SbSe3 (P4/mmm), +3.6% shear strain between [001] and [100] by PET-OMat-S (machine-learned potential) -> lowest optical-branch frequency at the BZ center (negative for an imaginary mode) 37.60 1/cm
IrRu (P-6m2), (0001) biaxial strain, ε∥ = -3.6%, ε⊥ = 0 by DFT-PBE -> lowest optical-branch frequency at the BZ center (negative for an imaginary mode) 165.6 1/cm
CuAg6Co5 (P3m1) by EAM (force field) -> lowest optical-branch frequency at the BZ center (negative for an imaginary mode) 24.02 1/cm
Li2CuSb (Fm-3m), at the lattice parameters of NaLi2Sb by DFT-PBEsol -> lowest optical-branch frequency at the BZ center (negative for an imaginary mode) -62.60 1/cm
B2NP (P-3m1) by PET-OMat-S (machine-learned potential) -> lowest optical-branch frequency at the BZ center (negative for an imaginary mode) -609.7 1/cm
ZrPbO2Se (P4/mmm), P = 5 GPa by MACE-MPA-0 (machine-learned potential) -> lowest optical-branch frequency at the BZ center (negative for an imaginary mode) -157.7 1/cm
YSc2N3 (P-3m1) by DFT-PBE -> lowest optical-branch frequency at the BZ center (negative for an imaginary mode) 143.6 1/cm
Nb2C (P-3m1), biaxial ε∥ = -0.5%, (0001) plane by DFT-PBE -> lowest optical-branch frequency at the BZ center (negative for an imaginary mode) 148.6 1/cm
ZnPb2Pd (Pmm2) by MACE-MPA-0 (machine-learned potential) -> lowest optical-branch frequency at the BZ center (negative for an imaginary mode) 37.54 1/cm
Sn2Fe3Ni3 (P-6m2) by MACE-MPA-0 (machine-learned potential) -> lowest optical-branch frequency at the BZ center (negative for an imaginary mode) 84.84 1/cm
Pt2Os (Immm) by DFT-PBE -> lowest optical-branch frequency at the BZ center (negative for an imaginary mode) 99.27 1/cm
In2SeS, sheet by DFT (LDA) -> lowest optical-branch frequency at the BZ center (negative for an imaginary mode) 40.12 1/cm
ordered Sn0.875Ge0.125 (Cm) by MACE-MPA-0 (machine-learned potential) -> lowest optical-branch frequency at the BZ center (negative for an imaginary mode) 34.38 1/cm
L12 AgCu3 (Pm-3m) by PET-OMat-S (machine-learned potential) -> lowest optical-branch frequency at the BZ center (negative for an imaginary mode) 119.2 1/cm
ordered Ga0.75Al0.25As (Amm2), +6.75% shear, axes [100] and [010] by GFN1-xTB (tight binding) -> lowest optical-branch frequency at the BZ center (negative for an imaginary mode) 39.96 1/cm
Ti2CSn MAX phase, biaxial ε∥ = -0.8%, (0001) plane by DFT-PBEsol -> lowest optical-branch frequency at the BZ center (negative for an imaginary mode) 70.95 1/cm
ordered Si0.5Ge0.5 (Imm2), (100) biaxial strain, ε∥ = -2.25%, ε⊥ = 0 by Tersoff (force field) -> lowest optical-branch frequency at the BZ center (negative for an imaginary mode) 152.3 1/cm
Al4TeSeS2 (P3m1) by DFT (LDA) -> lowest optical-branch frequency at the BZ center (negative for an imaginary mode) 24.30 1/cm
GdYN2 (P-6m2), at 10 GPa by PET-OMat-S (machine-learned potential) -> lowest optical-branch frequency at the BZ center (negative for an imaginary mode) 151.2 1/cm
ordered Sn0.5Ge0.5S2 (Cmmm) by DFT-PBE -> lowest optical-branch frequency at the BZ center (negative for an imaginary mode) -104.0 1/cm
InGaP2 (P3m1) by DFT-PBE -> lowest optical-branch frequency at the BZ center (negative for an imaginary mode) 61.04 1/cm
Ta4Pb3Ba3S16 (C2/m) by PET-OMat-S (machine-learned potential) -> lowest optical-branch frequency at the BZ center (negative for an imaginary mode) -42.64 1/cm
SnInMn6C2 (P4/mmm) by SevenNet-0 (machine-learned potential) -> lowest optical-branch frequency at the BZ center (negative for an imaginary mode) 46.84 1/cm
VSnS4 (Imma) by MACE-MPA-0 (machine-learned potential) -> lowest optical-branch frequency at the BZ center (negative for an imaginary mode) -60.62 1/cm
GaInAgCuO4 (P3m1) by SevenNet-0 (machine-learned potential) -> lowest optical-branch frequency at the BZ center (negative for an imaginary mode) 32.45 1/cm
ZrSiO4 (F-43m), -1% biaxial strain in the (110) plane by rigid-ion Morse (force field) -> lowest optical-branch frequency at the BZ center (negative for an imaginary mode) 34.33 1/cm
ordered In0.75Ga0.25Se (I-42m) by DFT-r2SCAN -> lowest optical-branch frequency at the BZ center (negative for an imaginary mode) -42.33 1/cm
MnCdMgO3 (P3m1) by MACE-MPA-0 (machine-learned potential) -> lowest optical-branch frequency at the BZ center (negative for an imaginary mode) 33.12 1/cm
ordered Cu3Sn0.5Si0.5 (Pmm2) by PET-OMAD-S (machine-learned potential) -> lowest optical-branch frequency at the BZ center (negative for an imaginary mode) 74.46 1/cm
AuCrO2 (R-3m) by DFT-PBEsol (remark: not the ground state) -> lowest optical-branch frequency at the BZ center (negative for an imaginary mode) 112.8 1/cm
Ge2Sb2SeTe4 (Cm) by PET-OMat-S (machine-learned potential) -> lowest optical-branch frequency at the BZ center (negative for an imaginary mode) -103.1 1/cm
GeSSe (P3m1) by DFT (LDA) -> lowest optical-branch frequency at the BZ center (negative for an imaginary mode) 128.6 1/cm